Calculated properties

Ti3BeB5 (Imma) / DFT (r2SCAN) / rigidity modulus 229 GPa / Young's modulus of elasticity 514 GPa
Mn3PtO6 (Cmmm) / r2SCAN+U / rigidity modulus 75 GPa / Young's modulus of elasticity 198 GPa
Cu2GeO3 (Cmc2_1, #36) / DFT-PBEsol / rigidity modulus 12 GPa / Young's modulus of elasticity 34 GPa
LiPdAg6 (Fm-3m, #225) / DFT (r2SCAN) / rigidity modulus 32 GPa / Young's modulus of elasticity 86 GPa
ReRuAl (P4mm, #99) / DFT-PBEsol / rigidity modulus 107 GPa / Young's modulus of elasticity 281 GPa
La4AuIn (P4/mmm, #123) / DFT-PBEsol / rigidity modulus 20 GPa / Young's modulus of elasticity 52 GPa
Hf2TiPt3Zn3 (Cmcm, #63) / DFT (r2SCAN) / rigidity modulus 58 GPa
K3BaTa4O12 (Im-3m, #229) / DFT (r2SCAN) / rigidity modulus 129 GPa / Young's modulus of elasticity 320 GPa
CsDyBi2Se5 (Pnma, #62) / r2SCAN+rVV10 / rigidity modulus 17 GPa / Young's modulus of elasticity 44 GPa
LiBa4Ge2ON5 (P-1, #2) / DFT (r2SCAN) / rigidity modulus 25 GPa / Young's modulus of elasticity 67 GPa
NaLaSn2(P2S6)2 (P1, #1) / DFT (r2SCAN) / rigidity modulus 14 GPa / Young's modulus of elasticity 36 GPa
Na6Cu3Ti2SnO12 (C2/m, #12) / r2SCAN+U / rigidity modulus 65 GPa / Young's modulus of elasticity 163 GPa
YCuSeS (P3m1, #156) / DFT (r2SCAN) / rigidity modulus 35 GPa / Young's modulus of elasticity 90 GPa
Cs2AlTiO3N (R3, #146) / DFT (r2SCAN) / rigidity modulus 36 GPa / Young's modulus of elasticity 91 GPa
CdZnGeSe4 (I-4, #82) / DFT (r2SCAN) / rigidity modulus 17 GPa / Young's modulus of elasticity 45 GPa
CaBeO2 (P3121) / DFT (r2SCAN) / rigidity modulus 86 GPa / Young's modulus of elasticity 216 GPa
CsGaP (Immm, #71) / DFT (r2SCAN) / rigidity modulus 6 GPa / Young's modulus of elasticity 16 GPa
RaN4 (Pnma, #62) / DFT (r2SCAN) / rigidity modulus 14 GPa / Young's modulus of elasticity 37 GPa
Cs2TlAs3P4 (Cc, #9) / r2SCAN+rVV10 / rigidity modulus 6 GPa / Young's modulus of elasticity 15 GPa
In3As2P (Cmc21) / r2SCAN+rVV10 / rigidity modulus 30 GPa / Young's modulus of elasticity 77 GPa
DyCu2Al2 (I4/mmm) / DFT-PBEsol / rigidity modulus 45 GPa / Young's modulus of elasticity 119 GPa
B2 NiAl (Pm-3m, #221) / DFT (r2SCAN) / rigidity modulus 85 GPa / Young's modulus of elasticity 220 GPa; vs observed: shear modulus = 71.5 GPa (B2, 298 K), Young's modulus = 206 GPa (B2)
NiPtPb2 (P-3m1) / DFT (r2SCAN) / rigidity modulus 40 GPa / Young's modulus of elasticity 105 GPa
LaAlWO6 (P312, #149) / DFT (r2SCAN) / rigidity modulus 59 GPa / Young's modulus of elasticity 157 GPa